DFT results

* Pd3Te4 (I4_1/amd, No. 141), Cu atom occupying a Pd lattice site (4-fold site), 1 in 12: PET-OMat-S (machine-learned potential) energy of substitution 0.68 eV
* PdV7 (I4/mmm, No. 139), Au atom occupying a Pd lattice site, 1 in 4: HSE06 energy of substitution 0.59 eV
* Hg3Cd3MgS7 (P1, No. 1), Al atom occupying a Cd lattice site (site 1 of 3), 1 in 6: r2SCAN energy of substitution -0.46 eV
* Sc2C (P-3m1), Pt substituting for Sc, 1 in 18: HSE06 energy of substitution 0.16 eV
* Li2Ti6O13 (C2/m), Sn substituting for Ti (site 2 of 3), 1 in 12: r2SCAN+D3(BJ)-ATM (remark: doubtful: it includes the strain energy of another functional's geometry) energy of substitution 5.01 eV
* TiZr2HfSe8 (P3m1, No. 156), P atom occupying a Se lattice site (site 7 of 8), 1 in 32: LDA (remark: doubtful: it includes the strain energy of another functional's geometry) energy of substitution 1.61 eV
* WC-type niobium mononitride, Re atom occupying a Nb lattice site, 1 in 18: r2SCAN energy of substitution 3.19 eV
* AgMo7 (C2/m, No. 12), Zn atom occupying an Ag lattice site, 1 in 4: HSE06 energy of substitution -1.45 eV